DFT results

formula	system	method	remark	core-level O 1s binding energy (from the vacuum level of the adsorbate-free surface, calibrated to one measured line) [eV]	core-level O 1s binding-energy shift (relative to the substrate's own line) [eV]	initial-state part of the O 1s shift (relative to the substrate's own line) [eV]	final-state (screening) part of the O 1s shift (relative to the substrate's own line) [eV]
a-SiO$_2$ (4.1 OH/nm²)	surface O atom (bonded to Si, and to Si of the adsorbate; 0.3 Å below the adsorbate-free surface's top heavy atom; one of 2 alike) beside the adsorbed product of the step O-H* + O-Si(OEt)3* → (O)2Si(OEt)2* + EtOH (earlier: Si(OEt)4 binds at O-H and loses OEt as EtOH), areal coverage of 0.69 per square nanometer	r2SCAN ΔSCF on r2SCAN+rVV10 geometries	its lab check passed, but had no case like this; one small patch, and a learned potential made the glass; the surface is metastable, as it has a lower form; the product may have lower forms	538.27	0.06	-0.07	0.13